Computed values

DD-r²SCAN gives interstitial N in beta-Si3N4 [P63/m] (net spin 1 μB at charge 0 and 0 μB at charge -1, in a metastable form at charge -1) (remark: such values missed their lab check) an emission FWHM at 0 K for electron capture in charge state 0 of 0.70 eV and a free-to-bound emission linewidth at 0 K (hole capture in charge state -1) of 0.71 eV.
r²SCAN+rVV10 gives the reaction Ru(EtCp)* + H2 → RuH* + EtCpH on O-bound (ethylcyclopentadienyl)ruthenium fragment from the reaction of (EtCp)2Ru with surface O-H (byproduct EtCpH) on amorphous TiO<sub>2</sub> having 4.1 OH per nm² (surface cell area 1.46 nm²) (remark: one patch of a glass that a learned potential made; other bonds change too) a bond distance of the new Ru-H bond in the final state of 1.55 Å.
r²SCAN+rVV10//rev-vdW-DF2 predicts that the formation of CH<sub>3</sub>N* and H* from CH<sub>3</sub>NH* on the Mo/N-terminated β-Mo<sub>2</sub>N(001) slab (remark: not checked against measurements) has a reaction energy E<sub>rxn</sub>, non-interacting separate adsorbates of -0.08 eV.
PBEsol gives O on As's site in zinc-blende AlAs [F-43m] (charge -1, O relaxed off the site) an interatomic distance from O to each of its 2 nearest Al among the neighbours of O and of its original site of 1.85 Å, a spring constant for stretching between oxygen and each of the 2 closest aluminum atoms adjacent to it or to its initial position of 7.3 eV/Å², a distance r(O–Al) to the 3rd nearest of the Al atoms adjacent to O or to its site before relaxation of 1.98 Å, an O–Al stretching force constant for the 3rd nearest Al among the neighbors of O and of its initial site of 1.8 eV/Å², an oxygen–aluminum separation for the 4th closest Al in the combined coordination environment of O and its unrelaxed site of 3.12 Å and an O–Al stretching force constant for the 4th nearest Al among the neighbors of O and of its initial site of 0.5 eV/Å².
optB88-vdW//rev-vdW-DF2 gives NH* dissociation to H* and N* on the Al/Rh-terminated RhAl(110) surface (remark: the same calculation in rev-vdW-DF2 missed its lab check) a transition-state energy relative to the adsorbed reactant of 1.75 eV.
ωB97M-V//ωB97X-D3(BJ) predicts that gaseous Zn(SiH3)⁻ (anion of: (silyl)zinc) has a 2S+1 (ground state) of 1.
LAK on r²SCAN geometries gives F-43m InAs containing 2.8×10²⁰ cm⁻³ of Si_As defects (1.56% of As sites) (periodic impurity array (q = 0), undoped r2SCAN+rVV10 latt. params., w/o SOC) (remark: the same calculation in HSE06 missed its lab check) a rigid-band blue shift of the absorption edge of the undoped host at the same hole density of 0.239 eV, a Drude effective mass for an equal density of holes in the rigid bands of the undoped host of 0.482 mₑ and a bare plasma energy for the same number of holes in the rigid bands of the undoped host of 0.891 eV.
PBEsol gives wurtzite-structure AlN containing 8.33 at.% zinc and 8.33 at.% silicon relative to total cations (+1% biaxially strained (0001) film, disorder represented by a single Al<sub>40</sub>Zn<sub>4</sub>Si<sub>4</sub>N<sub>48</sub> SQS, concerted polarization flip through the flat-layered hexagonal structure) (remark: the same calculation in r2SCAN+rVV10 missed its lab check; real films switch at far lower fields) an intrinsic switching field from the maximum slope of the energy path, forward of 31.7 MV/cm and an intrinsic coercive field from max. dE/dP along the path, backward switching of 32.3 MV/cm.
r²SCAN+rVV10 gives the 180° domain wall on (11-20) in wurtzite GaN (the armchair inversion boundary, at +5% biaxial strain across the polar axis) a Ga mean bond length (domain interior) of 1.995 Å, a mean Ga bond length at the domain wall of 1.993 Å and an average bond distance around Ga in the transition state of domain-wall migration of 2.007 Å.
LDA gives the perovskite phase of KNbO<sub>3</sub> (film orientation: (001), biaxial strain: -2%, SG: P4mm, axes: pseudocubic, a ≤ b) (remark: not checked against measurements) an avg. Nb polar shift ∥ a of 0.000 Å, a mean Nb polar displacement along the b axis of 0.000 Å and an average c-axis polar displacement of niobium atoms of 0.183 Å.
r²SCAN with half a core hole gives an O atom (neighbours Ga at 1.83 Å (which has 4 O), Zn at 1.88 Å (4 O), In at 2.02 Å (5 O)) in amorphous phase of In-Ga-Zn-O with 4:2:3 cation stoichiometry (melt-quench model no. 2, without defects, 1 eV smearing, energy calibration from the experimental ZnO peak position) (remark: not checked against measurements; a learned potential made the glass) a cross section at the 1st of 4 maxima in the O K-edge NEXAFS spectrum of 0.59 Mb, an O K-edge XAS peak cross-section (peak 2 of 4) of 1.20 Mb, an O K-edge absorption cross section at the 3rd of 4 peaks of 1.09 Mb and a maximum cross-section of the 4th of 4 peaks in the O K-edge absorption spectrum of 0.54 Mb.
B3LYP-D4/C-PCM predicts that the second transition state in the aqueous cleavage of the Hf-O bond of HfF3-OSi(OH)3 (a cluster model of a silicate of Hf) by F⁻ (3 further explicit waters, etchant at 1 mol/L, a path on which the metal first binds the new group; at this point: 2 H transfers) has a Hf–O distance to the leaving group of 2.224 Å and a magnitude of the unstable-mode frequency of 599 cm-1.
RPBE//rev-vdW-DF2 predicts that the reaction HMe-amd* → Me-amd* + H* on Al-terminated RuAl(100) (HMe-amd: N,N'-dimethylacetamidine, Me-amd: N,N'-dimethylacetamidinate) has a transition-state energy relative to the adsorbed reactant of 0.73 eV and a transition-state level on the energy profile, with the gas-phase reactant as zero of 0.03 eV.
HSE06-D3//r²SCAN+rVV10 gives MeOH adsorbed on fluorinated monoclinic HfO2(001), with 7.6 bridging F per nm² (undissociated, 0.95 molecules/nm²) (remark: not checked against measurements; one of several forms of this termination; the surface is metastable, as it has a lower form) an E<sub>slab</sub>+ads − E<sub>slab</sub> − E<sub>ads</sub>,free of -1.43 eV.
r2SCAN predicts that a (110)-oriented surface of HfN [Fm-3m] (16.0 Å slab model cleaved across an interlayer gap of 1.60 Å, relaxed with (1×1) periodicity, each face ending in Hf and N, N atom 1.52 Å deeper than the atom nearest the vacuum) (remark: r2SCAN probably overstates the clean faces' magnetism) has a z − z<sub>bulk</sub> (z along the outward surface normal) of 0.05 Å, a lateral atomic relaxation from the bulk-truncated position of 0.00 Å, a Bader charge of -1.96 e, a d<sub>min</sub>(N-Hf) of 2.209 Å and a magnetic moment on the atom of 0.01 Bohr magnetons.
RPBE//r²SCAN+rVV10 predicts that the reaction GaCH3* → Ga* + CH3* (decomposition of an adsorbed fragment; the group's CH3 moves to a surface Ge atom that is two bonds from its site) bridging the two atoms of one dimer (Ge and Ge) on Ge-terminated Si(001)-(2×1), clean apart from the reaction site, with Ge as the top atomic layer (2.36 nm² supercell) (remark: r2SCAN+rVV10 missed its lab check on barriers; the surface rearranged as it relaxed) has an activation energy relative to the initial point of the path of 0.88 eV and a ΔE‡_rev of 1.53 eV.